{"formula": "CoIrRuTa", "sg": "Pmmm, No. 47", "xc": "r²SCAN", "average DOS within approximately ±0.2 eV of the Fermi level [states/eV per atom]": 0.781, "⟨vF⟩ [10⁵ m/s]": 4.112}
{"formula": "rock-salt CV", "sg": "Fm-3m, No. 225", "xc": "GGA-PBEsol", "average DOS within approximately ±0.2 eV of the Fermi level [states/eV per atom]": 0.548, "⟨vF⟩ [10⁵ m/s]": 4.775, "modulus of rigidity (Hill average) [GPa]": 228.8, "aggregate Young's modulus Y (VRH) [GPa]": 556.6, "C11 [GPa]": 705.9, "C12 [GPa]": 138.2, "expt.": "shear modulus 157 GPa (298 K), Young's modulus 430 GPa (cubic)"}